Calculated properties

PH2(tBu) adsorbed on α-cristobalite SiO2(101) with 4.9 single silanols per nm², molecular adsorbate, areal density 0.61 nm⁻²; ωB97M-V//r²SCAN+rVV10 (remark: the same calculation in r2SCAN+rVV10 missed its lab check); adsorption energy (negative if bound) -0.58 eV
HfCp2Me2 adsorbed on Mo(110), with half a layer of O in threefold hollows (2×1), coverage 0.89 per nm², intact; r²SCAN+rVV10 (remark: not checked against measurements; at best metastable, as a reacted form is lower in r2SCAN+rVV10); adsorption energy (negative if bound) -1.39 eV
AlCl3/α-Al2O3(0001) adsorption system, bare surface, molecular adsorbate, areal density 0.73 nm⁻²; RPBE-D3//r²SCAN+rVV10 (remark: not checked against measurements; counts from the monomer, though the vapour can be largely dimers); adsorption energy (negative if bound) -5.08 eV
GeCl4 adsorbed on Cl-terminated Si(100)-(2×1) with one Cl per dimer atom, molecular adsorbate, areal density 0.85 nm⁻²; HSE06-D3//r²SCAN+rVV10 (remark: not checked against measurements); adsorption energy (negative if bound) -0.37 eV
NO adsorbed on hydroxylated hexagonal La2O3(0001) with 10.0 OH per nm², molecular adsorbate, areal density 0.83 nm⁻²; ωB97M-V//r²SCAN+rVV10 (remark: not checked against measurements; one of several forms of this termination; the surface is metastable, as it has a lower form); adsorption energy (negative if bound) -0.24 eV
SiMe3Cl adsorbed on fluorinated monoclinic HfO2(001), with 7.6 bridging F per nm², molecular adsorbate, areal density 0.95 nm⁻²; RPBE-D3//r²SCAN+rVV10 (remark: not checked against measurements; one of several forms of this termination; the surface is metastable, as it has a lower form; at best metastable, as a reacted form is lower in r2SCAN+rVV10); adsorption energy (negative if bound) -0.64 eV
ZnEt2 adsorbed on bare W(110), coverage 0.88 per nm², intact; r²SCAN+rVV10 (remark: this method missed its lab check; at best metastable, as a reacted form is lower in r2SCAN+rVV10); adsorption energy (negative if bound) -2.23 eV
N2H4 adsorbed on Ir(111) precovered with 13.6 F per nm², 1.03 nm² cell; rev-vdW-DF2 (remark: this method missed its lab check on clean surfaces); adsorption energy E_ads (negative = bound) -4.53 eV; coverage-induced change in adsorption energy from the clean surface (positive if weaker) -2.81 eV
GeH4 on amorphous Si3N4 (4.3 NH2 and 4.3 NH per nm²), molecular adsorbate, areal density 0.86 nm⁻²; HSE06-D3//r²SCAN+rVV10 (remark: not checked against measurements; one small patch, and a learned potential made the glass; the surface is metastable, as it has a lower form); adsorption energy (negative if bound) -0.45 eV
GaCl3 adsorbed on Ru(0001), with a full layer of H in fcc hollows, coverage 0.99 per nm², intact; rev-vdW-DF2 (remark: not checked against measurements; counts from the monomer, though the vapour can be largely dimers); adsorption energy (negative if bound) -0.58 eV
RuCp2 adsorbed on bare Si0.5Ge0.5(100), with buckled dimers (p(2×2)), molecular adsorbate, areal density 0.82 nm⁻²; r²SCAN+rVV10 (remark: this method missed its lab check; partly dissociated, with a bond stretched by over 18%; one random arrangement of the alloy); adsorption energy (negative if bound) -1.76 eV
SiClF3 adsorbed on Si/Ti-terminated C54-TiSi2(131) (axes a < b < c); RPBE//rev-vdW-DF2 (remark: the same calculation in rev-vdW-DF2 missed its lab check); adsorption energy E_ads (negative = bound) -0.03 eV; formation energy w.r.t. HF(g) + SiH4(g) + HCl(g) + H2(g) -4.19 eV
Ti(NMe2)4 adsorbed on bare monoclinic ZrO2(-111), molecular adsorbate, areal density 0.75 nm⁻²; r²SCAN+rVV10 (remark: not checked against measurements); adsorption energy (negative if bound) -3.02 eV
ZnMe2 adsorbed on hydroxylated anatase TiO2(001), with 4.7 terminal OH per nm², molecular adsorbate, areal density 0.78 nm⁻²; rev-vdW-DF2//r²SCAN+rVV10 (remark: not checked against measurements; the real surface's reconstruction is left out); adsorption energy (negative if bound) -0.40 eV
Si(nPr)Cl3 adsorbed on bare Cu(111), molecular adsorbate, areal density 1.14 nm⁻²; rev-vdW-DF2 (remark: the same calculation in r2SCAN+rVV10 missed its lab check; at best metastable, as a reacted form is lower in r2SCAN+rVV10); adsorption energy (negative if bound) -0.59 eV
GaEt3 adsorbed on bare amorphous InGaZnO4, molecular adsorbate, areal density 0.86 nm⁻²; HSE06-D3//r²SCAN+rVV10 (remark: not checked against measurements; partly dissociated, with a bond stretched by over 18%; one small patch, and a learned potential made the glass; at best metastable, as a reacted form is lower in r2SCAN+rVV10); adsorption energy (negative if bound) -2.02 eV